We ran optB88-vdW//r2SCAN+rVV10 on the reaction OH* + BuSH → SBu* + H2O (BuSH = butanethiol) on monoclinic HfO$_{2}$($\bar{1}$11) hydroxylated to 2.3 OH/nm² at terminal sites and 2.3 OH/nm² at bridging sites (A = 1.31 nm² per cell) (remark: r2SCAN+rVV10 missed its lab check on barriers; a lower path may exist) and found that its energy barrier with respect to the adsorbed state is 0.37 eV and its transition-state energy relative to the separated reactants is -0.88 eV.